Calculated properties

baddeleyite (zirconia), complex formed by an O monovacancy and a Nb-for-Zr substitution (V(O)–Nb(Zr)), net charge +1, at the O lattice position having 3 Zr atoms 2.05 to 2.16 Å away by r2SCAN meta-GGA (remark: the vacancy's electrons may be shared out unevenly) → atoms-in-molecules (AIM) charge of one zirconium atom 4.1 Å from the defect's center 2.67 e
wurtzite AlN [P63mc], Zr on Al's site next to interstitial N, charge -2, atom: Zr with 6 N at 2.09 to 2.94 Å, part of the defect by r2SCAN meta-GGA → net Bader charge on Zr in the ground state 2.21 e
bare Mo(110), Zr atom (bonded to 4 N) of intact adsorbed Zr(NEtMe)4, coverage 0.65 per nm² by r2SCAN on r2SCAN+rVV10 geometries → net Bader charge of the zirconium atom in the ground state 2.12 e, Bader charge on core-ionised Zr, counting the hole's positive charge 1.76 e, increase in the adsorbate's Bader electron population with the core hole (an overestimate of the charge transfer) 1.11
clean Ru(0001) surface, Zr atom (bonded to H, 3 N and C, and to 2 Ru of the surface) of intact adsorbed ZrCp(NMe2)3, adsorption density 0.99 nm⁻² by r2SCAN on r2SCAN+rVV10 geometries (remark: partly dissociated, with a bond stretched by over 18%) → net Bader charge of the zirconium atom in the ground state 2.11 e, Bader charge on core-ionised Zr, counting the hole's positive charge 1.84 e, increase in the adsorbate's Bader electron population with the core hole (an overestimate of the charge transfer) 1.06
hexagonal TaB2 (tantalum diboride) [P6/mmm], Zr-for-Ta substitution (Zr(Ta)) by r2SCAN meta-GGA → q_Bader(Zr) 1.64 e, Zr magnetic moment 0 μ_B, relaxation volume ΔV_rel 2.9 Å3, minimum Zr-B distance 2.45 angstrom, minimum Zr-Ta distance 3.10 angstrom
cubic AuAl2 (purple plague) [Fm-3m], Zr diffusion by exchange with a vacancy, substitutional on the Al site, paired with V_Al by r2SCAN meta-GGA → zirconium Bader net charge in the minimum-energy state 1.44 e, Zr magnetic moment in the lowest-energy configuration 0 μ_B, defect-induced volume change upon relaxation, lowest-energy state 4.1 Å3, d_min(Zr-Au) in the lowest-energy configuration 2.80 angstrom, d_min(Zr-Al) in the lowest-energy configuration 2.81 angstrom
tetragonal Al3Ru2 [I4/mmm], Zr diffusion by exchange with a vacancy, substitutional on the Al site, paired with V_Al by r2SCAN meta-GGA → zirconium Bader net charge in the minimum-energy state 1.58 e, Zr magnetic moment in the lowest-energy configuration 0 μ_B, defect-induced volume change upon relaxation, lowest-energy state 2.6 Å3, d_min(Zr-Ru) in the lowest-energy configuration 2.65 angstrom, d_min(Zr-Al) in the lowest-energy configuration 2.94 angstrom
am-HfO2 with a surface OH concentration of 6.7 per nm², Zr atom (in Cl3Zr; bonded to 3 Cl, and to 2 O of the surface) of the adsorbed product of the step O-H* + ZrCl4 → O-ZrCl3* + HCl, adsorption density 0.84 nm⁻² by r2SCAN on r2SCAN+rVV10 geometries (remark: one small patch, and a learned potential made the glass; the product may have lower forms) → net Bader charge of the zirconium atom in the ground state 2.46 e, Bader charge on core-ionised Zr, counting the hole's positive charge 2.46 e, increase in the adsorbate's Bader electron population with the core hole (an overestimate of the charge transfer) 0.44